Simulation summary

r²SCAN gives CuSe (copper monoselenide) (space group F-43m, cubic) a density of states within about 0.2 eV of the Fermi level of 0.795 states/eV per atom and a mean Fermi velocity of 5.353 10⁵ m/s. GGA-PBEsol gives MnFeCoNi (space group P4mm) (on the lattice of MnFePdNi) a density of states within about 0.2 eV of the Fermi level of 1.116 states/eV per atom, a mean Fermi velocity of 2.472 10⁵ m/s, a spin polarisation near the Fermi level of -49.37 % and a largest spin moment on one atom of 3.360 μB. vdW-DF-C09 gives Ag4CuPdIn2 (space group Pmm2, orthorhombic) a density of states within about 0.2 eV of the Fermi level of 0.316 states/eV per atom. GGA-PBEsol predicts that PdAuAg6 (space group P4/mmm, tetragonal) (-3% uniaxial strain along [001], other dimensions held) has a density of states within about 0.2 eV of the Fermi level of 0.236 states/eV per atom, an energy relative to the unstrained cell of 8.323 meV/atom and a uniaxial stress, positive in tension of -5.457 GPa. LDA predicts that Cs2CoS2 (space group Ibam, orthorhombic) has a density of states within about 0.2 eV of the Fermi level of 0.696 states/eV per atom, a spin polarisation near the Fermi level of -90.83 % and a largest spin moment on one atom of 2.117 μB. GGA-PBEsol predicts that CuO (copper(II) oxide) (space group P42/mmc, tetragonal) (+2% uniaxial strain along [100], other dimensions held) has a density of states within about 0.2 eV of the Fermi level of 0.542 states/eV per atom, a mean Fermi velocity of 3.039 10⁵ m/s, an energy relative to the unstrained cell of 2.583 meV/atom and a uniaxial stress, positive in tension of 4.099 GPa. LDA (VWN) gives Cu2NiSn (space group Pm, monoclinic) (+3% shear strain between [001] and [010]) a density of states within about 0.2 eV of the Fermi level of 0.432 states/eV per atom. GGA-PBE predicts that ordered Sn0.125Ge0.875 (space group Pmm2, orthorhombic) (remark: doubtful) has a density of states within about 0.2 eV of the Fermi level of 0.046 states/eV per atom. LDA gives VMo3P4 (space group Pmm2, orthorhombic) (+2% uniaxial strain along [001]) a density of states within about 0.2 eV of the Fermi level of 0.570 states/eV per atom. GGA-PBEsol gives LaOs3Si2 (space group P6/mmm) (remark: doubtful) a density of states within about 0.2 eV of the Fermi level of 0.884 states/eV per atom. GGA-PBE gives CoNiAl2 (space group Cmcm, orthorhombic) (+2% biaxial strain in the (001) plane, other dimensions held) a density of states within about 0.2 eV of the Fermi level of 0.655 states/eV per atom, a spin polarisation near the Fermi level of -16.88 %, a largest spin moment on one atom of 0.451 μB, an energy relative to the unstrained cell of 10.68 meV/atom and a mean in-plane stress, positive in tension of 7.029 GPa. SCAN gives ordered Mo0.875W0.125 (space group Im-3m, cubic) a density of states within about 0.2 eV of the Fermi level of 0.466 states/eV per atom. AM05 predicts that CoPt3Si4 (space group Pm) has a density of states within about 0.2 eV of the Fermi level of 0.276 states/eV per atom. r²SCAN predicts that perovskite-type Sc3InB (at 12 GPa) has a density of states within about 0.2 eV of the Fermi level of 0.916 states/eV per atom. MS2 gives NbS (space group P-6m2) a density of states within about 0.2 eV of the Fermi level of 0.626 states/eV per atom and a mean Fermi velocity of 5.832 10⁵ m/s. AM05 predicts that Ni2NCl (space group P3m1, trigonal) has a density of states within about 0.2 eV of the Fermi level of 0.803 states/eV per atom and a mean Fermi velocity of 2.401 10⁵ m/s. GGA-PBE gives ZrCd2 (space group I4/mmm, tetragonal) (+3% biaxial strain in the (001) plane) a density of states within about 0.2 eV of the Fermi level of 0.729 states/eV per atom, a mean Fermi velocity of 4.705 10⁵ m/s, an energy relative to the unstrained cell of 10.49 meV/atom and a mean in-plane stress, positive in tension of 2.543 GPa. r²SCAN gives FePdNiPt (space group P4/mmm) (+2.4% biaxial strain in the (001) plane) a density of states within about 0.2 eV of the Fermi level of 0.592 states/eV per atom, a spin polarisation near the Fermi level of -47.29 % and a largest spin moment on one atom of 3.339 μB. WC predicts that Ti2TaRu3 (space group P4/mmm) (remark: doubtful) has a density of states within about 0.2 eV of the Fermi level of 0.530 states/eV per atom. GGA-PBE gives TaOsHgZn (space group P4mm, tetragonal) (at 8 GPa) a density of states within about 0.2 eV of the Fermi level of 0.497 states/eV per atom and a mean Fermi velocity of 4.538 10⁵ m/s. GGA-PBEsol predicts that Hf2TiIrSi4 (space group Pm) (-0.75% uniaxial strain along [010]) has a density of states within about 0.2 eV of the Fermi level of 0.440 states/eV per atom, an energy relative to the unstrained cell of 0.456 meV/atom and a uniaxial stress, positive in tension of -1.135 GPa. GGA-PBE gives AlNbCSi (space group R3m) a density of states within about 0.2 eV of the Fermi level of 0.291 states/eV per atom and a mean Fermi velocity of 5.756 10⁵ m/s. r²SCAN gives ordered Si2.5Ge0.5C2 (space group I-4m2, tetragonal) a density of states within about 0.2 eV of the Fermi level of 0.142 states/eV per atom. rev-vdW-DF2 gives FeSe (ferrous selenide) (space group P4/nmm, tetragonal) (-1% biaxial strain in the (001) plane) (remark: doubtful) a density of states within about 0.2 eV of the Fermi level of 0.775 states/eV per atom, a mean Fermi velocity of 2.451 10⁵ m/s, an energy relative to the unstrained cell of 1.868 meV/atom and a mean in-plane stress, positive in tension of -1.530 GPa. GGA-PBE predicts that ZrCrS2 (space group Pmm2, orthorhombic) (remark: not the ground state) has a density of states within about 0.2 eV of the Fermi level of 0.525 states/eV per atom, a mean Fermi velocity of 2.508 10⁵ m/s, a spin polarisation near the Fermi level of 35.73 % and a largest spin moment on one atom of 2.438 μB. r²SCAN predicts that ScGe2GaTe5 (space group P3m1) (+1% biaxial strain in the (0001) plane) has a density of states within about 0.2 eV of the Fermi level of 0.387 states/eV per atom. GGA-PBEsol gives NaBaInP2 (space group P-4m2, tetragonal) (remark: doubtful) a density of states within about 0.2 eV of the Fermi level of 0.298 states/eV per atom. optB88-vdW predicts that AlB2-type yttrium diboride (-0.75% uniaxial strain along [1-100]) has a density of states within about 0.2 eV of the Fermi level of 0.316 states/eV per atom and a mean Fermi velocity of 6.071 10⁵ m/s. GGA-PBE predicts that Fe4PbSi3 (space group R3, rhombohedral) has a density of states within about 0.2 eV of the Fermi level of 0.831 states/eV per atom, a spin polarisation near the Fermi level of -75.51 % and a largest spin moment on one atom of 1.522 μB. PBE+D3(BJ) gives MoVS2Se2 (space group P3m1, trigonal) (+1.2% biaxial strain in the (0001) plane) (remark: doubtful: the average over energy may be far from the value at the Fermi level itself, and can even change the other way) a density of states within about 0.2 eV of the Fermi level of 0.298 states/eV per atom and a spin polarisation near the Fermi level of -45.74 %. LAK predicts that SiC (carborundum) (space group P-6m2, hexagonal) has a density of states within about 0.2 eV of the Fermi level of 0.249 states/eV per atom and a mean Fermi velocity of 11.79 10⁵ m/s. vdW-DF-C09 gives La2NiAlO6 (space group P4/mmm, tetragonal) a density of states within about 0.2 eV of the Fermi level of 0.102 states/eV per atom and a spin polarisation near the Fermi level of 0.80 %.